formula  case  functional  remark  result
underdense amorphous InGaZnO4 of density 5.24 g/cm³  Ga atom (bonded to 4 O; 3.96 Å from the defect) at interstitial H (charge -1; as a hydroxyl; nearest metals Zn at 2.4 Å, Zn at 2.4 Å, Ga at 2.6 Å, In at 2.9 Å and In at 3.5 Å)  LAK on r²SCAN geometries  such values missed their lab check; a learned potential made the glass; it may ionize in a larger cell; metals trap two of the electrons, and in HSE06 such forms are almost never as stable as charge +1  ⁷¹Ga NMR quadrupolar coupling parameter C_Q -13.2 MHz
amorphous In-Ga-Zn oxide (In:Ga:Zn = 1:3:2)  Ga atom (with a share of the trapped electrons; neighbours O at 1.88, 1.89 and 1.90 Å; nearest metal Ga at 2.48 Å; 1.66 Å from the defect) at an O vacancy holding one H (charge -1; as H on metal; the missing O was bonded to 1 In and 2 Ga; nearest metals Ga at 1.5 Å, Ga at 1.7 Å, In at 2.7 Å, Zn at 3.1 Å and In at 3.5 Å)  DFT (r2SCAN)  such values missed their lab check; a learned potential made the glass; metals trap two of the electrons, and in HSE06 such forms are almost never as stable as charge +1  ⁷¹Ga NMR quadrupolar coupling parameter C_Q -19.8 MHz; quadrupolar asymmetry parameter ηQ 0.28
amorphous-phase Ga2O3  Ga atom (bonded to 6 O; 3.94 Å from the defect) at interstitial H (charge -1; as H on metal; nearest metals Ga at 1.7 Å, Ga at 1.8 Å, Ga at 2.6 Å, Ga at 3.2 Å and Ga at 3.4 Å)  DFT (r2SCAN)  such values missed their lab check; a learned potential made the glass; usually not the lowest form at this charge  ⁷¹Ga NMR quadrupolar coupling parameter C_Q 11.4 MHz; quadrupolar asymmetry parameter ηQ 0.73
a-In-Ga-O (cation ratio In:Ga = 1:2)  Ga atom (bonded to 4 O; 3.32 Å from the defect) at interstitial H (charge +1; as a hydroxyl; nearest metals Ga at 2.4 Å, Ga at 2.4 Å, Ga at 2.7 Å, Ga at 2.8 Å and Ga at 3.0 Å)  DFT (r2SCAN)  such values missed their lab check; a learned potential made the glass; includes a lasting rearrangement of the glass  ⁷¹Ga NMR quadrupolar coupling parameter C_Q -17.3 MHz; quadrupolar asymmetry parameter ηQ 0.60
amorphous indium gallium zinc oxide with an atomic ratio of In:Ga:Zn = 2:2:1  Ga atom (bonded to 5 O at 1.88 to 2.02 Å), quenched sample no. 5, free of defects  DFT (r2SCAN)  such values missed their lab check; a learned potential made the glass  ⁷¹Ga NMR quadrupolar coupling parameter C_Q -10.8 MHz; quadrupolar asymmetry parameter ηQ 0.60
amorphous indium gallium zinc oxide with an atomic ratio of In:Ga:Zn = 1:2:1  Ga atom (bonded to 4 O; 2.69 Å from the defect) at an O vacancy (charge +2; the missing O was bonded to 2 Ga and 1 Zn; nearest metals Zn at 2.1 Å, Ga at 2.7 Å, Ga at 2.9 Å, Ga at 3.3 Å and Ga at 3.3 Å)  LAK on r²SCAN geometries  such values missed their lab check; a learned potential made the glass; includes a lasting rearrangement of the glass  ⁷¹Ga NMR quadrupolar coupling parameter C_Q -23.6 MHz